Computed values

| formula | case | method | remark | result |
|---|---|---|---|---|
| a-In–Ga–Zn–O with cation ratio In:Ga:Zn = 1:4:1 | Ga atom (bonded to 4 O; to 5 O without the defect; 3.53 Å from the defect) at an O vacancy holding two H (charge 0; as two H on metals; the missing O was bonded to 2 Ga and 1 Zn; nearest metals Ga at 1.8 Å, Ga at 2.4 Å, Zn at 2.6 Å, Ga at 3.0 Å and Ga at 3.6 Å) | r²SCAN | such values missed their lab check; a learned potential made the glass; includes a lasting rearrangement of the glass | C_Q (e²qQ/h) of ⁷¹Ga -26.3 MHz; quadrupolar asymmetry parameter ηQ 0.66 |
| a-In-Ga-O (cation ratio In:Ga = 1:2) | Ga atom (bonded to 4 O; 3.70 Å from the defect) at an O vacancy holding one H (charge +1; as H on metal; the missing O was bonded to 3 Ga; nearest metals Ga at 1.7 Å, Ga at 1.9 Å, Ga at 2.2 Å, In at 3.2 Å and Ga at 3.7 Å) | HSE06 on r2SCAN geometries | such values missed their lab check; a learned potential made the glass; includes a lasting rearrangement of the glass | C_Q (e²qQ/h) of ⁷¹Ga -19.4 MHz |
| amorphous In-Ga-Zn oxide (In:Ga:Zn = 2:3:1) | Ga atom (bonded to 4 O; 2.68 Å from the defect) at an O vacancy holding one H (charge +1; as H on metal; the missing O was bonded to 3 In and 1 Ga; nearest metals In at 2.3 Å, In at 2.4 Å, Ga at 2.4 Å, In at 2.5 Å and Ga at 2.8 Å) | LAK on r2SCAN geometries | such values missed their lab check; a learned potential made the glass | C_Q (e²qQ/h) of ⁷¹Ga -16.8 MHz |
| amorphous InGaZnO4 of low density (5.53 g/cm³) | Ga atom (bonded to 4 O; 3.49 Å from the defect) at interstitial H (charge -1; as H on metal; nearest metals Ga at 1.5 Å, Ga at 2.7 Å, Ga at 2.8 Å, Ga at 3.2 Å and Zn at 3.3 Å) | HSE06 on r2SCAN geometries | such values missed their lab check; a learned potential made the glass; usually not the lowest form at this charge; includes a lasting rearrangement of the glass | C_Q (e²qQ/h) of ⁷¹Ga 20.8 MHz |
| a-In–Ga–Zn–O with cation ratio In:Ga:Zn = 1:2:1 | Ga atom (bonded to 5 O at 1.90 to 2.03 Å), defect-free, quenched sample 8 | LAK on r2SCAN geometries | such values missed their lab check; a learned potential made the glass | C_Q (e²qQ/h) of ⁷¹Ga 5.5 MHz |
| a-Ga-Zn-O (cation ratio Ga:Zn = 2:1) | Ga atom (with a share of the trapped electrons; neighbours O at 1.85, 1.94 and 1.99 Å; nearest metal Ga at 2.38 Å; 2.45 Å from the defect) at interstitial H (charge -1; as a hydroxyl; nearest metals Ga at 2.4 Å, Zn at 2.5 Å, Ga at 2.7 Å, Zn at 2.8 Å and Ga at 2.9 Å) | r²SCAN | such values missed their lab check; a learned potential made the glass; metals trap two of the electrons; includes a lasting rearrangement of the glass; the sign means little, as η is near 1 | C_Q (e²qQ/h) of ⁷¹Ga -29.1 MHz; quadrupolar asymmetry parameter ηQ 0.91 |
| amorphous Ga2O3 | Ga atom (bonded to 5 O at 1.90 to 1.96 Å), defect-free, quenched sample 8 | r2SCAN with semicore states | such values missed their lab check; a learned potential made the glass | C_Q (e²qQ/h) of ⁷¹Ga 30.5 MHz |
| a-In–Ga–Zn–O with cation ratio In:Ga:Zn = 3:2:1 | Ga atom (bonded to 4 O; 3.48 Å from the defect) at an O vacancy holding one H (charge -1; as H on metal; the missing O was bonded to 1 In, 2 Ga and 1 Zn; nearest metals Ga at 1.8 Å, In at 1.9 Å, Ga at 2.3 Å, Zn at 2.3 Å and Ga at 3.5 Å) | HSE06 on r2SCAN geometries | such values missed their lab check; a learned potential made the glass; metals trap two of the electrons, and in HSE06 such forms are almost never as stable as charge +1 | C_Q (e²qQ/h) of ⁷¹Ga -12.1 MHz |
| a-In-Ga-O (cation ratio In:Ga = 1:5) | Ga atom (bonded to 4 O; to 5 O without the defect; 2.72 Å from the defect) at interstitial H (charge +1; as a hydroxyl; nearest metals Ga at 2.3 Å, Ga at 2.5 Å, Ga at 2.6 Å, Ga at 2.7 Å and Ga at 2.9 Å) | r²SCAN | such values missed their lab check; a learned potential made the glass; the sign means little, as η is near 1 | C_Q (e²qQ/h) of ⁷¹Ga 21.2 MHz; quadrupolar asymmetry parameter ηQ 0.94 |
| a-In-Ga-O (cation ratio In:Ga = 3:1) | Ga atom (neighbours O at 1.89, 1.91, 1.94 and 2.05 Å; H at 1.65 Å; nearest metal In at 3.15 Å; 1.65 Å from the defect) at an O vacancy holding two H (charge 0; as two H on metals; the missing O was bonded to 3 In and 1 Ga; nearest metals Ga at 2.1 Å, In at 2.2 Å, In at 2.2 Å, In at 2.3 Å and In at 3.6 Å) | HSE06 on r2SCAN geometries | such values missed their lab check; a learned potential made the glass | C_Q (e²qQ/h) of ⁷¹Ga -18.2 MHz; quadrupolar asymmetry parameter ηQ 0.81 |
| a-Ga-Zn-O (cation ratio Ga:Zn = 5:1) | Ga atom (bonded to 4 O at 1.80 to 1.90 Å), defect-free, quenched sample 4 | LAK on r2SCAN geometries | such values missed their lab check; a learned potential made the glass | C_Q (e²qQ/h) of ⁷¹Ga -30.8 MHz |
| a-Ga-Zn-O (cation ratio Ga:Zn = 1:1) | Ga atom (bonded to 4 O at 1.82 to 1.85 Å), defect-free, quenched sample 8 | r2SCAN with semicore states | such values missed their lab check; a learned potential made the glass; the sign means little, as η is near 1 | C_Q (e²qQ/h) of ⁷¹Ga -13.5 MHz |
| a-In-Ga-O (cation ratio In:Ga = 1:1) | Ga atom (bonded to 5 O at 1.85 to 2.25 Å), defect-free, quenched sample 5 | LAK on r2SCAN geometries | such values missed their lab check; a learned potential made the glass | C_Q (e²qQ/h) of ⁷¹Ga -12.2 MHz |
| a-Ga-Zn-O (cation ratio Ga:Zn = 1:2) | Ga atom (bonded to 4 O at 1.84 to 1.92 Å), defect-free, quenched sample 3 | LAK on r2SCAN geometries | such values missed their lab check; a learned potential made the glass | C_Q (e²qQ/h) of ⁷¹Ga 13.0 MHz |
| a-In-Ga-O (cation ratio In:Ga = 2:1) | Ga atom (bonded to 5 O; 2.93 Å from the defect) at interstitial H (charge +1; as a hydroxyl; nearest metals In at 2.4 Å, In at 2.4 Å, In at 2.7 Å, Ga at 2.7 Å and Ga at 2.9 Å) | LAK on r2SCAN geometries | such values missed their lab check; a learned potential made the glass | C_Q (e²qQ/h) of ⁷¹Ga -10.6 MHz |
| a-In–Ga–Zn–O with cation ratio In:Ga:Zn = 1:3:6 | Ga atom (bonded to 5 O; to 4 O without the defect; 2.46 Å from the defect) at interstitial H (charge -1; as a hydroxyl; nearest metals Ga at 2.5 Å, Zn at 2.7 Å, Ga at 2.8 Å, Zn at 2.9 Å and In at 2.9 Å) | LAK on r2SCAN geometries | such values missed their lab check; a learned potential made the glass; metals trap two of the electrons, and in HSE06 such forms are almost never as stable as charge +1; includes a lasting rearrangement of the glass | C_Q (e²qQ/h) of ⁷¹Ga -11.6 MHz |
| a-In–Ga–Zn–O with cation ratio In:Ga:Zn = 3:1:1 | Ga atom (bonded to 4 O; 3.05 Å from the defect) at interstitial H (charge -1; as H on metal; nearest metals Zn at 1.6 Å, In at 2.0 Å, In at 2.7 Å, Ga at 3.1 Å and In at 3.4 Å) | r²SCAN | such values missed their lab check; a learned potential made the glass; usually not the lowest form at this charge | C_Q (e²qQ/h) of ⁷¹Ga 23.0 MHz; quadrupolar asymmetry parameter ηQ 0.39 |
| a-In–Ga–Zn–O with cation ratio In:Ga:Zn = 5:1:6 | Ga atom (bonded to 4 O at 1.83 to 1.87 Å), defect-free, quenched sample 5 | r2SCAN with semicore states | such values missed their lab check; a learned potential made the glass | C_Q (e²qQ/h) of ⁷¹Ga 6.9 MHz |
| a-In–Ga–Zn–O with cation ratio In:Ga:Zn = 4:1:1 | Ga atom (bonded to 5 O at 1.83 to 2.14 Å), defect-free, quenched sample 7 | LAK on r2SCAN geometries | such values missed their lab check; a learned potential made the glass | C_Q (e²qQ/h) of ⁷¹Ga -15.2 MHz |